{"compound": "Sb2InGaSe4Te2", "space_group": "Cm", "method": "r²SCAN+rVV10", "remark": "doubtful", "density of states within about 0.4 eV of the Fermi level [states/eV per atom]": 0.239}
{"compound": "NaNCO", "space_group": "R3m", "system": "(11-20) surface, 5.2 Å film", "method": "DFT (PBE)", "ionization energy [eV]": 5.9}
{"compound": "(10-11) Na3As-type sodium antimonide surface", "system": "film thickness 8.3 Å", "method": "revTPSS", "remark": "doubtful: it includes the strain energy of another functional's geometry", "surface energy [J/m²]": 0.4}
{"compound": "Mg2Zn3CdSSe5", "space_group": "P3m1", "method": "hybrid DFT (HSE06)", "remark": "doubtful: it includes the strain energy of another functional's geometry", "energy of mixing from Mg2Zn4SSe5 and Mg2Cd4SSe5 in the P3m1 structure [meV/atom]": 13.32}
{"compound": "Mo2S3Te", "space_group": "Cm", "method": "PET-OMat-S+D3(BJ) (machine-learned potential)", "volume [Å³ per atom]": 19}
{"compound": "HfSnS4", "space_group": "Imma", "method": "MACE-MPA-0 (machine-learned potential)", "volume [Å³ per atom]": 24}
{"compound": "W2Se3S", "space_group": "Cm", "system": "two-dimensional crystal, 2-layer", "method": "HSE06@PBE", "remark": "doubtful", "ionization energy [eV]": 5.2}
{"compound": "(100) dicobalt carbide surface", "space_group": "Pnnm", "system": "film thickness 8.6 Å", "method": "WC", "density of states within about 0.2 eV of the Fermi level [states/eV per atom]": 0.963, "spin polarisation near the Fermi level [%]": -49.23, "largest spin moment on one atom [μB]": 0.928}
{"compound": "CaBe2CS", "space_group": "P3m1", "method": "PET-OMat-S (machine-learned potential)", "lowest optical phonon at the zone centre (negative if imaginary) [cm⁻¹]": 180.4}
{"compound": "WMoSTe3", "space_group": "P3m1", "system": "Sc substituting for Mo, 1 in 4", "method": "DFT (r2SCAN)", "remark": "doubtful: it includes the strain energy of another functional's geometry", "substitution energy [eV]": -0.3}
{"compound": "Pt3Se5S", "space_group": "R3", "system": "two-dimensional crystal, 2-layer", "method": "PBE+D3(BJ)", "remark": "doubtful", "electron affinity [eV]": 4.8}
{"compound": "TiNbAlC", "space_group": "P-3m1", "system": "Mo-on-Ti substitution (Mo_{Ti}), site fraction 1/8", "method": "DFT (r2SCAN)", "remark": "doubtful", "substitution energy [eV]": 0.8}
{"compound": "(100) YNi2Ge2 surface", "space_group": "I4/mmm", "system": "film thickness 6.1 Å", "method": "DFT (PBE)", "work function [eV]": 4.2}
{"compound": "MgZnO2", "space_group": "P3m1", "system": "Ag-on-Zn substitution (Ag_{Zn}), 1-in-9 doping, with +3% equibiaxial strain parallel to (0001)", "method": "DFT-LDA", "remark": "doubtful: it includes the strain energy of another functional's geometry", "substitution energy [eV]": 3.8}
{"compound": "(100) Ge2Si3 surface", "space_group": "C2/m", "system": "film thickness: 9.8 Å, termination: H", "method": "DFT (PBEsol)", "calculated smallest direct gap [eV]": 0.911}
{"compound": "HfTiAs2Br2", "space_group": "Pm", "system": "two-dimensional crystal, 2-layer", "method": "rVV10", "remark": "doubtful", "ionization energy [eV]": 4.5}